Q: What does LC-ωPBE-D3(BJ)/SMD//B3LYP-D4 with no outer waters give for the aqueous half-reaction [Ir(OH)6]²⁻ + H⁺ + e⁻ ⇌ [Ir(OH)5(H2O)]²⁻ (remark: the same calculation in ωB97M-V/SMD missed its lab check; the method's mean absolute error on like measurements is 0.44 V)?
A: The standard reduction potential E° versus the standard hydrogen electrode is 0.06 V.

Task: estimate the ωB97M-V/SMD//B3LYP-D4 with 12 explicit outer waters result for the aqueous half-reaction [VO2(H2O)4]⁺ + H⁺ + e⁻ ⇌ [VO(OH)(H2O)4]⁺ (remark: the method's mean absolute error on like measurements is 0.19 V).
Answer: standard reduction potential E° versus the standard hydrogen electrode 1.14 V

Q: What does r2SCAN-D4/SMD//B3LYP-D4 with no outer waters and a literature proton hydration energy give for the aqueous half-reaction [VOF2(H2O)3]⁺ + e⁻ ⇌ [VOF2(H2O)3] (remark: the same calculation in ωB97M-V/SMD missed its lab check; the method's mean absolute error on like measurements is 0.26 V)?
A: The standard reduction potential E° versus the standard hydrogen electrode is 1.00 V.

Task: estimate the r2SCAN-D4/SMD//B3LYP-D4 with no outer waters result for [VOF$_{2}$(HF)(H$_{2}$O)$_{2}$]⁺ + H⁺ + e⁻ = [VF$_{3}$(H$_{2}$O)$_{3}$]⁺ (aqueous) (remark: the same calculation in ωB97M-V/SMD missed its lab check; the method's mean absolute error on like measurements is 0.26 V).
Answer: standard reduction potential E° versus the standard hydrogen electrode 1.04 V

Task: estimate the LC-ωPBE-D3(BJ)/SMD//B3LYP-D4 with no outer waters result for the aqueous half-reaction [MoO2F3(OH)]²⁻ + H⁺ + e⁻ ⇌ [MoOF3(OH)2]²⁻ (remark: the same calculation in ωB97M-V/SMD missed its lab check; the method's mean absolute error on like measurements is 0.44 V).
Answer: standard reduction potential E° versus the standard hydrogen electrode 0.38 V

Task: estimate the LC-ωPBE-D3(BJ)/SMD//B3LYP-D4 with no outer waters and a literature proton hydration energy result for the aqueous half-reaction [VF4(H2O)2]⁻ + e⁻ ⇌ [VF4(H2O)2]²⁻ (remark: the same calculation in ωB97M-V/SMD missed its lab check; the method's mean absolute error on like measurements is 0.44 V).
Answer: standard reduction potential E° versus the standard hydrogen electrode -1.87 V

Q: What does ωB97M-V/C-PCM//B3LYP-D4 with no outer waters and a literature proton hydration energy give for the aqueous half-reaction [Co(H2O2)(O2)(H2O)4]⁺ + e⁻ ⇌ [Co(HO2)2(H2O)3] + H2O (ligand, in any protonation state: peroxide) (remark: the same calculation in ωB97M-V/SMD missed its lab check; a ligand is largely a radical, so the oxidation state is only formal)?
A: The standard reduction potential E° versus the standard hydrogen electrode is 0.64 V.

Task: estimate the r2SCAN-D4/SMD//B3LYP-D4 with 12 explicit outer waters result for the aqueous half-reaction [SnF(OH)4(H2O)]⁻ + 2 H⁺ + 2 e⁻ ⇌ [SnF(OH)2]⁻ + 3 H2O (remark: the method's mean absolute error on like measurements is 0.30 V).
Answer: standard reduction potential E° versus the standard hydrogen electrode -0.05 V